| Compound | Space group | System | Theory | Remark | Result |
|---|---|---|---|---|---|
| HfZrO4 (hafnium zirconium oxide) | Pc, #7 | complex formed by yttrium incorporated on the hafnium sublattice and nitrogen incorporated on the oxygen sublattice, polar orthorhombic phase, Hf and Zr in alternate (001) planes, charge +2, on the O site with 2 Zr at 2.04 to 2.16 Å and 1 Hf at 2.13 Å | r2SCAN | such values missed their lab check | initial-state O 1s core-level binding energy shift relative to the pristine crystal for an atom 3.8 Å from the defect center (higher value of 2 inequivalent site types at that distance) 0.51 eV; initial-state O 1s BE shift vs. pristine bulk (one atom, 4.0 Å from defect center) 0.21 eV; initial-state O 1s BE shift vs. pristine bulk (one atom, 4.4 Å from defect center) 0.55 eV; initial-state O 1s BE shift vs. pristine bulk (one atom, 4.6 Å from defect center) 0.57 eV |
| Au_6 supported on CH3-passivated Si(111), every top-layer Si atom capped by a single CH3 | - | lowest form found, unreacted with the surface | PBEsol | the same calculation in r2SCAN+rVV10 missed its lab check; may include a change of the surface itself; an atom lies within the surface; includes the cost of raising sunken adatoms to the surface; the intact adatom is only metastable; a larger cell may hold a lower, longer shape; rests on an intact structure that is metastable against reacting with the surface | E_detach (one atom to an isolated adatom) 2.32 eV |
| a free film of α-PbO2-type (Pbcn) TiO2 | - | with water at a chemical potential of -1.0 eV from a free molecule's energy at 0 K, from bulk and surface energies alone | PBEsol on r2SCAN+rVV10 geometries | the same calculation in r2SCAN+rVV10 missed its lab check; probably wrong, as the bulk phases come out in the wrong order | thickness above which it is more stable than the rutile (P42/mnm) phase (at that phase's density) 2.4 nm |
| amorphous Ga2O3 | - | Ga atom (neighbours O at 1.82, 1.85 and 1.93 Å; nearest metal Ga at 2.61 Å; 3.27 Å from the defect) with the most spin in its sphere at an O vacancy holding one H (charge 0; as H on metal; the missing O was bonded to 3 Ga; nearest metals Ga at 1.5 Å, Ga at 2.0 Å, Ga at 3.0 Å, Ga at 3.2 Å and Ga at 3.3 Å) | LAK on r2SCAN geometries | not checked against measurements; a learned potential made the glass; the isotropic part lacks core polarization; this form is never the stable one in HSE06 | isotropic ⁶⁹Ga hyperfine interaction A_iso 2059 MHz; gallium-69 principal hyperfine value of least magnitude 1985 MHz; gallium-69 principal hyperfine parameter A of intermediate magnitude 1988 MHz; largest-magnitude ⁶⁹Ga A-tensor principal component 2202 MHz |